1. Sr3OTe2 (C2/c): a fit to the RPA's screening (on r²SCAN's bands) screening parameter μ 1.17 Å⁻¹
2. CuLa2S4 (P2_1/c): a fit to the RPA's screening (on r²SCAN's bands) screening parameter μ 1.31 Å⁻¹
3. In2Ca2S5 (P-3m1): a fit to the RPA's screening (on r²SCAN's bands) screening parameter μ 1.23 Å⁻¹
4. HfOS (P4/nmm): a fit to the RPA's screening (on r²SCAN's bands) screening parameter μ 1.47 Å⁻¹